Simulation summary

FrSnP (space group P63mc), 119Sn Mössbauer spectrum by r2SCAN+rVV10 => Sn isomer shift relative to CaSnO3 or SnO2 2.38 mm/s, tin quadrupole splitting Δ 1.35 mm/s, EFG tensor eigenvalue Vzz for Sn -16.3 ×10²¹ V/m², ηQ(Sn) 0.00
Sc8C5 (space group C2/m) by r²SCAN => partial DOS of Sc 3d states at EF per eV and Sc atom 0.42, partial DOS of C 2p states at EF per eV and C atom 0.070
ordered SrIn1.5Al0.5 (space group Cm) by r²SCAN => unscreened plasma frequency 2.71 eV, r.m.s. Fermi speed 5.66 ×10⁵ m/s, λ × ρ0 40.9 ×10⁻¹⁶ Ω m², lowest free-carrier plasma energy 2.16 eV, largest principal plasma frequency 3.24 eV, ρλ along the most favorable axis 30.4 ×10⁻¹⁶ Ω m²
Au3In2Ga (space group Cmcm) by r²SCAN => n(Au 5d) per atom summed over filled states 9.6, barycentre of the filled part of the Au 5d band referenced to the Fermi energy -5.08 eV, n(In 5s) per atom summed over filled states 1.3, barycentre of the filled part of the In 5s band referenced to the Fermi energy -5.39 eV, n(In 5p) per atom summed over filled states 2.0, barycentre of the filled part of the In 5p band referenced to the Fermi energy -3.61 eV
Ir2Ga (space group C2/m) by r²SCAN => total DOS at the Fermi energy calculated with SOC 0.59 per eV per atom
V5O12 (space group P1) by r2SCAN+U shifted to the HSE06 gap => n∞ 2.52, electronic dielectric constant 6.35, RI at 589 nm 2.76, birefringence Δn at long wavelengths 0.175, Δn(589 nm) 0.196, energy at which direct absorption first reaches 1 per micrometre 2.33 eV
Mg2Cr3O8 (space group P-1) by r2SCAN+U shifted to the HSE06 gap => refractive index for 589 nm light polarised at an angle of 55° to the b-axis 2.35, refractive index at 589 nm for light polarized at 36° to a 2.62, refractive index for 589 nm light polarised at an angle of 36° to the b-axis 3.61
Cr3Pt5 (space group Cmmm) by r²SCAN => total DOS at the Fermi energy calculated with SOC 0.85 per eV per atom, cohesive energy including spin-orbit coupling 4.91 eV/atom
Sr2Ni2Ga3 (space group C2/m) by r²SCAN => V/N 20.1 A^3/atom
Y5Te3 (space group P63/mcm) by r2SCAN+rVV10 => mean atoms-in-molecules (AIM) basin volume for Y 20.6 Å^3, mean atoms-in-molecules (AIM) basin volume for Te 37.3 Å^3
V2NiPd8 (space group C2/m) by r²SCAN => net magnetic moment μ 0.22 μB per atom
Cu5Co19O32 (space group Cm) by r2SCAN+U => net magnetic moment μ 0.00 μB per atom